Simulation summary

According to PBEsol, Fr2CsScF6 (space group I4/m) (remark: doubtful: the cell and its end members may not have kept one structure) has a Fr$_3$ScF$_6$–Cs$_3$ScF$_6$ mixing energy (I4/m endmembers as reference) of -6.971 meV atom⁻¹.